compound & symmetry & case & theory & volume [Å³ per atom] \\
\hline
BaPtZnIn & R3m & +1.5% uniaxial strain along [0001] & r2SCAN & 27 \\
O3 Pt1 Sr1 & P6₃mc, hexagonal & - & PET-MAD-S 1.6 (machine-learned potential) & 14 \\